Simulation summary

Within r2SCAN, LaMgAu4In2 in R-3m is found to have a number of 5s electrons per indium atom in filled states of 1.4, a centre of gravity of the occupied In 5s states with respect to the Fermi energy of -5.84 eV, a number of 5p electrons per indium atom in filled states of 2.5 and a centre of gravity of the occupied In 5p states with respect to the Fermi energy of -3.24 eV.
Within r²SCAN+rVV10, In3SCl7 in P3m1 is found to have a number of 5s electrons per indium atom in filled states of 0.8, a normalized first moment of the occupied In 5s projected density of states about the VBM of -5.74 eV, a number of 5p electrons per indium atom in filled states of 1.4, a number of 3p electrons per sulfur atom in filled states of 4.6, a normalized first moment of the occupied S 3p projected density of states about the VBM of -1.05 eV and a number of 3p electrons per chlorine atom in filled states of 5.4.
Within r2SCAN, Sr2IrPt3As4 in P-4m2 is found to have a number of 4p electrons per arsenic atom in filled states of 3.7 and a centre of gravity of the occupied As 4p states with respect to the Fermi energy of -4.45 eV.
AuGeTe in P1 was studied in r²SCAN+rVV10, where its number of 5d electrons per gold atom in filled states equals 9.6, its centre of gravity of the occupied Au 5d states with respect to the Fermi energy equals -4.80 eV, its number of 4s electrons per germanium atom in filled states equals 1.6, its centre of gravity of the occupied Ge 4s states with respect to the Fermi energy equals -9.01 eV, its number of 4p electrons per germanium atom in filled states equals 2.5 and its number of 5s electrons per tellurium atom in filled states equals 1.8.
NbVCu in P21/m was studied in r2SCAN, where its number of 4d electrons per niobium atom in filled states equals 4.5, its centre of gravity of the occupied Nb 4d states with respect to the Fermi energy equals -2.23 eV, its number of 3d electrons per vanadium atom in filled states equals 3.9, its centre of gravity of the occupied V 3d states with respect to the Fermi energy equals -1.45 eV, its number of 3d electrons per copper atom in filled states equals 9.6 and its centre of gravity of the occupied Cu 3d states with respect to the Fermi energy equals -3.52 eV.
Within r²SCAN+rVV10, C11H18N4O5SZn in P-1 is found to have a number of 2p electrons per carbon atom in filled states of 2.8, a normalized first moment of the occupied C 2p projected density of states about the VBM of -4.43 eV, a number of 2p electrons per oxygen atom in filled states of 5.0, a normalized first moment of the occupied O 2p projected density of states about the VBM of -3.61 eV, a number of 3p electrons per sulfur atom in filled states of 1.2 and a normalized first moment of the occupied S 3p projected density of states about the VBM of -6.66 eV.
Within r²SCAN+rVV10, Na4RaBr6 in Cmcm is found to have a number of 4p electrons per bromine atom in filled states of 5.8 and a normalized first moment of the occupied Br 4p projected density of states about the VBM of -0.96 eV.
Within r2SCAN, Rh2IrIn4 in R-3m is found to have a number of 4d electrons per rhodium atom in filled states of 8.5, a centre of gravity of the occupied Rh 4d states with respect to the Fermi energy of -2.16 eV, a number of 5d electrons per iridium atom in filled states of 8.2, a centre of gravity of the occupied Ir 5d states with respect to the Fermi energy of -2.40 eV, a number of 5s electrons per indium atom in filled states of 1.0 and a centre of gravity of the occupied In 5s states with respect to the Fermi energy of -6.36 eV.